Within PBEsol, Ru substituting for Ir (next to 4 Ir and 8 Nb) in Nb3Ir4Zn in P4/mmm (1 in 16) is found to have a density of states within about 0.4 eV of the Fermi energy of 0.795 states/eV per atom.

Within MS-B86bl, OsFeP₂ in Pmc2₁ is found to have a density of states within about 0.4 eV of the Fermi energy of 0.369 states/eV per atom.

Within r²SCAN+SOC, the Ti_{Sc} defect (site 2 of 3) in Sc₃HfC₂Sb₂ in P3m1 (1 in 12) is found to have a density of states within about 0.4 eV of the Fermi energy of 0.450 states/eV per atom.

Within r2SCAN, Sr₂PtPd₃Ga₄ in P-4m2 is found to have a density of states within about 0.4 eV of the Fermi energy of 0.479 states/eV per atom.

Within r²SCAN-L, the neutral V_{N} defect (next to 2 Mg, 3 Sc and 1 Ta) in MgSc₂TaN₄ in P2/m (32-atom cell) is found to have a density of states within about 0.4 eV of the Fermi energy of 0.195 states/eV per atom.

Within PBEsol, BaPtBiO6 in P312 is found to have a density of states within about 0.4 eV of the Fermi energy of 0.601 states/eV per atom.

Within HSE12s, the neutral Pt_{La} defect in Mg₂LaPt₂ in P4/mmm (30-atom cell) is found to have a density of states within about 0.4 eV of the Fermi energy of 0.381 states/eV per atom.

Within HSE12s, the Mo_{Ru} defect in CaNiRuGe₂ in I-4m2 (1 in 5) is found to have a density of states within about 0.4 eV of the Fermi energy of 0.293 states/eV per atom.

The Zr_{Ti} defect in TiRuPtAl in P4mm (1 in 8) was studied in r2SCAN, where its density of states within about 0.4 eV of the Fermi energy equals 0.510 states/eV per atom.

Within vdW-DF2, the S_{N} defect in In₃NAsSb in Imm2 (1 in 5) is found to have a density of states within about 0.4 eV of the Fermi energy of 0.176 states/eV per atom.

Within PBEsol, the neutral Bᵢ defect in Cu₈Sb in I4/mmm (27-atom cell) is found to have a density of states within about 0.4 eV of the Fermi energy of 0.309 states/eV per atom.

A neutral Sc vacancy (12-fold site) in Sc4ZrCu in P4/mmm (24-atom cell) was studied in HSE06, where its density of states within about 0.4 eV of the Fermi energy equals 0.819 states/eV per atom.

Ni substituting for Ru in MgSc3Ru2 in P4/mmm (1 in 8) was studied in PBEsol, where its density of states within about 0.4 eV of the Fermi energy equals 0.555 states/eV per atom.

A15 V₃Pt in Pm-3n was studied in vdW-DF3-opt2, where its density of states within about 0.4 eV of the Fermi energy equals 1.259 states/eV per atom.

The Ta_{Zr} defect in Zr₂N₂Te in P-3m1 (1 in 12) was studied in BEEF-vdW, where its density of states within about 0.4 eV of the Fermi energy equals 0.147 states/eV per atom.

CV₂ in P-3m1 was studied in revTPSS (remark: doubtful: the average over energy may be far from the value at the Fermi level itself, and can even change the other way), where its density of states within about 0.4 eV of the Fermi energy equals 0.579 states/eV per atom.